{"compound": "K6CaHg4Se4", "space_group": "No. 215", "method": "r2SCAN+rVV10", "magnetic moment per atom [μB per atom]": 0.00}